Computed values

- Nb(PF<sub>6</sub>)F<sub>4</sub> (space group P-1, triclinic): r²SCAN+rVV10 elastic tensor component C<sub>44</sub> 6.8 GPa, elastic tensor component C<sub>55</sub> 5.2 GPa, elastic tensor component C<sub>66</sub> 5.9 GPa, elastic tensor component C<sub>14</sub> 2.6 GPa, elastic tensor component C<sub>15</sub> -0.7 GPa, elastic tensor component C<sub>16</sub> -1.4 GPa